Calculated properties

compound  system  theory  remark  fraction of sites with thermodynamically stable charge state 0 [%]  fraction of sites with thermodynamically stable charge state +2 [%]
vacant O site in amorphous InGaZnO4  64 sampled electron trap sites, E_F at the CBM  HISS  a learned potential made the glass; not checked against measurements  69  31